crystal	space group	theory	remark	net moment [μB per atom]
GdCo2Ge2	I4/mmm	SOGGA	not the ground state	1.4
cubic Al4Co3Sc	Im-3m, no. 229	PBEsol	-	0.1
tetragonal TiLaO	P4/nmm, no. 129	PBEsol+SOC	-	0.3
cubic Cs2RuCl6 (caesium hexachlororuthenate(IV))	Fm-3m, no. 225	HSE12s	-	0.2